Simulation summary

Q: What does r²SCAN give for ordered Nb0.4Ta0.6 in C2/m, #12?
A: The lowest Γ-point phonon frequency excluding acoustic modes (imaginary reported as negative) is 71.71 cm-1.